Computed values

formula; space group; case; theory; remark; heat of formation [eV/atom]; experiment
1T-Se₂Ti; -; sheet, 1 monolayer; DFT-LDA; doubtful: it includes the strain energy of another functional's geometry; -1.08; -
Ta5NbC2N; P1; -; DFT (PBEsol); doubtful: it includes the strain energy of another functional's geometry; -0.77; -
monoclinic BrCl₃I₂Ti₂; Pm, #6; -; PBE+D3(BJ); -; -1.47; -
monoclinic Al₃GaN₂P₂; Pm, #6; -; MACE-MPA-0 (machine-learned potential); -; -0.66; -
rhombohedral S₆SeSn₄Te; R3m, #160; -; DFT-LDA; -; -0.40; -
trigonal AlN₆Sc₃Y₂; P3m1, #156; -; DFT-LDA; -; -2.02; -
monoclinic Sb₄Se₃Te₃; Pm, #6; sheet, 1 monolayer; MACE-MPA-0+D3(BJ) (machine-learned potential); -; -0.12; -
zinc-blende AlP; F-43m; -; r2SCAN+rVV10; doubtful: it includes the strain energy of another functional's geometry; -0.73; formation enthalpy = -39.8 kcal/mol (298 K)
monoclinic Hf₂SiSn; P2₁/m, #11; -; DFT (PBEsol); -; -0.59; -
trigonal SSeTi; P3m1, #156; sheet, 1 monolayer; PBE+D3(BJ); -; -1.17; -
MnP-type ZrTe; Pnma; -; MACE-MPA-0 (machine-learned potential); -; -0.90; -
orthorhombic O₄ScTa; Cmc2₁, #36; -; DFT-LDA; doubtful: it includes the strain energy of another functional's geometry; -3.45; -
ilmenite-type KO₃Sb; -; -; DFT (PBE); -; -1.64; -
Ga3AlP3Sb; Pmm2; -; DFT (PBEsol); -; -0.33; -
monoclinic CoGeIrSi; P2₁, #4; -; SevenNet-0 (machine-learned potential); -; -0.43; -
TiOBr; Pmmn; -; vdW-DF-cx; doubtful: it includes the strain energy of another functional's geometry; -2.49; -
monoclinic Al₄AsGaP₄; Cm, #8; -; DFT (PBE); -; -0.56; -
tetragonal GeLi₂S₄Sr; I-42m, #121; -; DFT-LDA; -; -1.38; -
rhombohedral Al₂AsBi; R3m, #160; -; PBE+D3; doubtful: it includes the strain energy of another functional's geometry; -0.13; -
monoclinic NiPdSi₂; P2₁, #4; -; DFT (PBE); -; -0.34; -
Na2LiSn; P63/mmc; -; PET-OMat-S (machine-learned potential); -; -0.19; -
trigonal N₂NbV; P3m1, #156; -; MACE-MPA-0 (machine-learned potential); doubtful: it relaxed to a cell whose proportions differ from the given one's by over 8%; -0.85; -
rhombohedral ClCuGaP; R3m, #160; -; SevenNet-l3i5+D3(BJ) (machine-learned potential); -; -0.39; -
orthorhombic Al₅As₄P; Imm2, #44; -; DFT (PBEsol); -; -0.46; -